{"compound": "bare Ta(110)", "system": "Cl atom (bonded to 3 Ta of the surface; one of 2 alike) of reacted SiH2Cl2 (split into SiH (on Ta), H (on Ta) and 2 × Cl (on Ta)), coverage 0.81 per nm²", "method": "RPBE ΔSCF on r²SCAN+rVV10 geometries", "remark": "not checked against measurements; other products may be lower", "Cl 2p3/2 binding energy shift relative to Cl bonded to Si in gas-phase SiH₂Cl₂ (work function of the adsorbate-free surface added) [eV]": -2.20}
{"compound": "hydroxylated (001) face of monoclinic-phase HfO₂ bearing 7.6 bridging OH groups per square nanometer", "system": "Cl atom (in Cl2Hf; bonded to Hf, and to Hf of the surface; accepting an H bond from O) of the adsorbed product of the step O-H* + O-HfCl3* → (O)2HfCl2* + HCl (earlier: HfCl4 binds at O-H and loses Cl as HCl), coverage = 0.95/nm2", "method": "HSE06 ΔSCF on r²SCAN+rVV10 geometries", "remark": "not checked against measurements; the product may have lower forms", "chemical shift ΔE_b of the chlorine 2p3/2 binding energy relative to chlorine bonded to hafnium in HfCl₄ vapour [eV]": -2.02}
{"compound": "bare α-Al2O3(0001)", "system": "Cl atom (bonded to Al of the surface) of intact adsorbed SnCl4, coverage 0.73 per nm²", "method": "PBEsol ΔSCF on r²SCAN+rVV10 geometries", "remark": "not checked against measurements; partly dissociated, with a bond stretched by over 18%; at best metastable, as a reacted form is lower", "chemical shift ΔE_b of the chlorine 2p3/2 binding energy relative to chlorine bonded to tin in SnCl₄ vapour [eV]": -2.43}
{"compound": "(101) surface of α-cristobalite SiO₂ with a single-silanol density of 4.9 nm⁻²", "system": "Cl atom (in Cl3HTa; bonded to Ta; Cl-Ta 2.35 Å; one of 2 alike) of the adsorbed product of the step O-TaCl4* + SiH4 → O-TaHCl3* + SiH3Cl (earlier: TaCl5 binds at O-H and loses Cl as HCl), coverage = 0.61/nm2", "method": "HSE06 ΔSCF on r²SCAN+rVV10 geometries", "remark": "not checked against measurements; the product may have lower forms", "Cl 2p3/2 BE shift from the 5-atom average of Cl bonded to Ta in gas-phase TaCl₅ [eV]": -1.07}